Calculated properties

Crystal  Space group  Functional  Result
hafnium tantalum chromium nitride Hf3Ta2CrN6  P3m1, #156  DFT (PBEsol)  net magnetization 0.18 μB/atom
BiCa4ClSe2  I4/mmm, #139  B1WC  atomic volume 27.3 Å³ per atom
Hg2MgS2Se  Cmc21, #36  r2SCAN meta-GGA  harmonic mean of the directional hole effective masses 0.352 m₀
Sc3Sn  Pm-3m  DFT (PBEsol)  atomic volume 21.9 Å³ per atom